PdCd2 (P-3m1)
functional: r²SCAN
density of states within about 0.2 eV of the Fermi level: 0.343 states/eV per atom
mean Fermi velocity: 9.025 10⁵ m/s

CaZnAuAl (Cmc21)
functional: HSE06
density of states within about 0.2 eV of the Fermi level: 0.403 states/eV per atom

ZrPd (P4/nmm)
functional: PBEsol+SOC
density of states within about 0.2 eV of the Fermi level: 0.841 states/eV per atom

LaPdAuAg (R3m)
functional: r²SCAN
density of states within about 0.2 eV of the Fermi level: 0.369 states/eV per atom
mean Fermi velocity: 5.813 10⁵ m/s
Drude plasma energy (mean over directions): 4.192 eV
Drude plasma energy (in the basal plane): 4.702 eV
Drude plasma energy (along c): 2.918 eV
resistivity times mean free path, ρλ (mean over directions): 18.48 10⁻¹⁶ Ω m²

TiVSi (P4/nmm), under uniaxial strain of -1% in the [100] direction
functional: AM05
density of states within about 0.2 eV of the Fermi level: 0.516 states/eV per atom
energy relative to the unstrained cell: -0.169 meV/atom
uniaxial stress, positive in tension: 0.404 GPa

RhCu7 (Fm-3m)
functional: AM05
density of states within about 0.2 eV of the Fermi level: 0.459 states/eV per atom

TiMoCu2 (Imm2)
functional: BEEF-vdW
density of states within about 0.2 eV of the Fermi level: 1.201 states/eV per atom
mean Fermi velocity: 1.830 10⁵ m/s

Ti2Ta2Ru (I4/mmm)
functional: mBEEF
density of states within about 0.2 eV of the Fermi level: 1.084 states/eV per atom